According to r²SCAN, Nb4Rh5In (space group P4/mmm) has a volume of 15.8 Å³/atom.
At the r²SCAN+U level, Na2CaCoF6 (space group P21/c) shows a magnetisation of 0.27 T.
According to r²SCAN+rVV10, RbLaTeBr2 (space group Cmcm) has a hole mass (along b) of 9.8 m_e, a hole mass (along a) of 10 m_e and a hole mass (along c) of 23 m_e.
According to r²SCAN+rVV10, Hf2Te3 (space group P21/m) has a nearest neighbours (Hf–Te) of 2.83 Å.